First-principles data

With HSE, we obtain for Cu₂CdHfTe₄ (P-42m) a calculated energy gap of 2.27 eV.
Calculations on copper zinc silicon selenide (Cu₂ZnSiSe₄) (I-4) with HSE yield a calculated energy gap of 1.98 eV. In the lab, Cu2ZnSiSe4 (wurtz-stannite, Pmn21) shows a band gap of 2.2 eV (300 K, indirect).
Calculations on ErCdGa (P-62m) with HSE (remark: 4f levels left out) yield a calculated energy gap of 0.00 eV.
With HSE, we obtain for LuBr₂F (P6₃/mmc) a calculated energy gap of 5.24 eV.